crystal  space group  system  theory  remark  result
perovskite SrTiO3 with 3 Ba for Sr in 4 formula units  -  lowest arrangement found, (001) film at +1% biaxial strain, space group Pmm2  PBEsol  not checked against measurements; for one orientation of the dopants  frequency of the lowest optical mode at Γ in the 20-atom cell without LO-TO splitting 77 cm⁻¹; max. optical phonon freq. at Γ (20-atom cell, no NAC) 779 cm⁻¹
cubic Rh  Fm-3m  F at a vacancy trap site, F in 9-fold Rh coordination  r²SCAN+rVV10 on rescaled r²SCAN geometries  not checked against measurements  Eb of interstitial F to the vacancy (no ZPE, Eb > 0 for attraction) 3.44 eV; F–vacancy binding energy (relative to interstitial F, positive for attraction, with r2SCAN ZPE correction) 3.50 eV
the reaction Ir(MeCp)(chd)(g) + 9/2 H2(g) → Ir(s) + 6 C2H4(g)  -  chd: 1,3-cyclohexadiene  optB88-vdW//rev-vdW-DF2  this method missed its lab check, putting depositions too far uphill  reaction energy without zero-point or thermal corrections 0.31 eV; free energy change of the reaction at 200 °C, 1 bar of each gas -0.54 eV; free energy change of the reaction at 300 °C, 1 bar of each gas -0.82 eV; free energy change of the reaction at 400 °C, 1 bar of each gas -1.08 eV
hexagonal Ti2AlC  P63/mmc  Ru diffusion via vacancies, substituting for Al, as a complex with a vacant Al site  r²SCAN  not checked against measurements; a lower path may be missing; activation energies built on it missed their lab check  Em in the (001) plane 0.87 eV; highest saddle-point energy for solute jumps, relative to the most stable solute–vacancy pair 0.52 eV
InGaZnO4 (amorphous, low density, 5.53 g/cm³)  -  Zn atom (bonded to 4 O at 1.97 to 2.02 Å), quenched sample no. 8, free of defects  r²SCAN  such values missed their lab check; a learned potential made the glass  zinc-67 quadrupolar coupling C_Q -18.1 MHz; EFG tensor asymmetry 0.33
orthorhombic Ca2MgPd2  Immm  -  RPBE + Boltzmann transport  the same calculation in r2SCAN missed its lab check  λa at 295 K, electron mean free path from (ρλ)_a/ρph,a 23.3 nm; b-axis electron mean free path at 295 K, ρλ/ρph 22.1 nm; electron mean free path λ along c at 295 K, from the ρλ product and the phonon-limited resistivity 22.1 nm; current-weighted average electronic mean free path in the a direction at 295 K 23.9 nm; electron mean free path along [010], weighted by contribution to the current, at 295 K 23.4 nm; current-weighted electron MFP along c at 295 K 24.1 nm
a-SnO2  -  reaction Sn-O + HF → Sn-F + H-O of one molecule with one Sn-O bond, initial structure without the molecule, one site selected for a low TS, d(Sn–O) = 1.93 Å, ∠Sn–O–Sn = 141°, neighbors: 5 O (attacked Sn), 2 Sn (leaving O)  r²SCAN+rVV10  a learned potential made the glass  q_Bader(attacked Sn) 2.50 e; Bader charge on the leaving O atom -1.24 e
cubic Cu  Fm-3m  complex of an interstitial H atom and a substitutional S_Cu defect, 108-site supercell, pair separation 4.00 Å, 1 common host neighbor, H coordinated by 6 Cu  r²SCAN  -  distance of the sulfur atom from its nominal lattice position 0.05 Å
Σ5 (001) twist grain boundary in CsCl-type NiAl  -  -  LAK + Landauer transport  the same calculation in r2SCAN missed its lab check on pure metals' clean boundaries  area-specific resistance 1.22 fΩ m²; mean electron reflection probability 54.5 %; areal Landauer conductance 0.4462 ×10¹⁵ S/m²
amorphous GaZnO_x (Ga/Zn = 2/1)  -  Ga atom (with a share of the trapped electrons; neighbours O at 1.88, 1.89 and 1.90 Å; nearest metal Ga at 2.42 Å; 3.06 Å from the defect) at an O vacancy holding one H (charge -1; as H on metal; the missing O was bonded to 3 Ga; nearest metals Ga at 1.8 Å, Ga at 2.4 Å, Ga at 2.5 Å, Ga at 2.6 Å and Zn at 3.0 Å)  HSE06 ΔSCF on r²SCAN geometries  not checked against measurements; a learned potential made the glass; metals trap two of the electrons, and in HSE06 such forms are almost never as stable as charge +1; without the cell's charged background, about 0.2 eV higher per unit of positive charge  Ga 2p chemical shift in binding energy, referenced to the average of all Ga sites in the defect-free film -0.49 eV
first intermediate (INT1) in the aqueous reaction of H3PO4 with Si(NH2)F2-NHSiH3 (silicon nitride cluster model, Si-N scission)  -  3 further explicit waters, etchant at 1 mol/L, associative path; at this point: adduct  B3LYP-D4/C-PCM  -  Si-N bond distance (bond to the leaving group) 1.708 Å; length of the new Si-O bond 1.681 Å; angle between the newly formed bond and the leaving-group bond 124 °
amorphous InZnO_x (In/Zn = 1/1)  -  In atom (neighbours O at 2.12, 2.12, 2.12, 2.18, 2.28 and 2.62 Å; nearest metal Zn at 3.24 Å), quenched sample no. 3, free of defects  HSE06 ΔSCF on r²SCAN geometries  not checked against measurements; a learned potential made the glass  In 3d chemical shift in binding energy, referenced to the average of all In sites in the defect-free film 0.40 eV